Simulation summary

| Crystal | Space group | Case | Functional | Mean transverse strain [%] |
|---|---|---|---|---|
| O2 V1 | I4/mmm | +2% strain applied along the [001] axis | DFT (PBEsol) | -1.013 |